Computed values

At the r²SCAN level, interstitial H (H_i) in corundum (Al2O3) (charge state +1) (remark: such values missed their lab check, which had only other elements) shows an initial-state Al 2p binding-energy shift from the perfect crystal (one atom 2.0 Å from the defect's centre) of 0.71 eV, an initial-state Al 2p binding-energy shift from the perfect crystal (one atom 2.1 Å from the defect's centre) of 0.50 eV, an initial-state Al 2p binding-energy shift from the perfect crystal (one atom 2.3 Å from the defect's centre) of 0.56 eV, an initial-state Al 2p binding-energy shift from the perfect crystal (one atom 2.4 Å from the defect's centre) of 0.40 eV, an initial-state Al 2p binding-energy shift from the perfect crystal (one atom 2.6 Å from the defect's centre) of 0.45 eV and an initial-state Al 2p binding-energy shift from the perfect crystal (one atom 2.9 Å from the defect's centre) of 0.66 eV.